MgCoNi(110) slab (space group Imma, orthorhombic) | r²SCAN | surface energy per unit area 1.86 J/m2